Crystal, Space group, Case, Functional, Calculated minimum vertical band gap [eV]
MgZn5S3Se3, P3m1, in the unit cell of CdZn5S3Se3, DFT-HSE06, 2.534
GeSi7, I-42m, -, DFT-HSE06, 1.259